DFT results

Task: estimate the PBEsol result for tetragonal BaAu2AgGa (I-4m2).
Answer: stiffness matrix element C33 94.07 GPa, stiffness matrix element C44 16.56 GPa, Hill-averaged Poisson ratio 0.419, polycrystalline longitudinal elastic wave velocity v_l 2.924 km s⁻¹, speed of sound (shear waves, polycrystal) 1.094 km s⁻¹ and Debye temperature from elastic constants 129.9 K

Q: What does PBEsol give for rhombohedral LiSnAs (R-3m)?
A: The stiffness matrix element C33 is 61.85 GPa, the stiffness matrix element C44 is 36.43 GPa and the Hill-averaged Poisson ratio is 0.234.

Task: estimate the PBEsol result for tetragonal Pd7SnGe2 (I4/mmm).
Answer: stiffness matrix element C33 238.9 GPa, stiffness matrix element C44 56.68 GPa, Hill-averaged Poisson ratio 0.353, polycrystalline longitudinal elastic wave velocity v_l 4.819 km s⁻¹, speed of sound (shear waves, polycrystal) 2.294 km s⁻¹ and Debye temperature from elastic constants 305.6 K

Q: What does PBEsol give for tetragonal Hf4NiSn (P4/mcc)?
A: The stiffness matrix element C33 is 182.9 GPa, the stiffness matrix element C44 is 62.55 GPa, the Hill-averaged Poisson ratio is 0.341, the polycrystalline longitudinal elastic wave velocity v_l is 3.860 km s⁻¹, the speed of sound (shear waves, polycrystal) is 1.898 km s⁻¹ and the Debye temperature from elastic constants is 235.1 K.

Q: What does PBEsol give for rhombohedral HgSiO3 (R-3c)?
A: The stiffness matrix element C33 is 423.4 GPa, the stiffness matrix element C44 is 83.92 GPa, the Γ-point frequency of the computational cell's topmost phonon branch is 753.0 cm^-1, the median photon energy hν for optical transitions is 8.892 eV, the Hill-averaged Poisson ratio is 0.299 and the polycrystalline longitudinal elastic wave velocity v_l is 6.322 km s⁻¹.

Q: What does r²SCAN give for trigonal ordered Zr0.5Ti1.5CS (P3m1)?
A: The stiffness matrix element C33 is 362.8 GPa, the stiffness matrix element C44 is 154.4 GPa, the Hill-averaged Poisson ratio is 0.203, the polycrystalline longitudinal elastic wave velocity v_l is 8.439 km s⁻¹, the speed of sound (shear waves, polycrystal) is 5.152 km s⁻¹ and the Debye temperature from elastic constants is 716.2 K.

Task: estimate the PBEsol result for tetragonal Pt2Pd9Cu (P4/mmm).
Answer: stiffness matrix element C33 265.5 GPa, stiffness matrix element C44 86.50 GPa and Hill-averaged Poisson ratio 0.368

Q: What does HISS give for tetragonal Ba2SrAlO (P4/mmm)?
A: The stiffness matrix element C33 is 71.94 GPa, the stiffness matrix element C44 is 29.78 GPa, the Hill-averaged Poisson ratio is 0.238, the polycrystalline longitudinal elastic wave velocity v_l is 3.984 km s⁻¹, the speed of sound (shear waves, polycrystal) is 2.335 km s⁻¹ and the Debye temperature from elastic constants is 245.3 K.